* O6Si2Zr (C2/c): r2SCAN with HSE06's edges Schottky barrier for electron injection from ruthenium (0001) calculated using r2SCAN with HSE06 band-edge positions 1.41 eV, hole injection barrier E_F − E_VBM at the junction with Ru(0001) (r2SCAN, HSE06-corrected band edges) 5.38 eV
* magnesium zirconate (R-3), partner: Ru(0001): r2SCAN with HSE06's edges Schottky barrier for electron injection from ruthenium (0001) calculated using r2SCAN with HSE06 band-edge positions 3.55 eV, hole injection barrier E_F − E_VBM at the junction with Ru(0001) (r2SCAN, HSE06-corrected band edges) 2.68 eV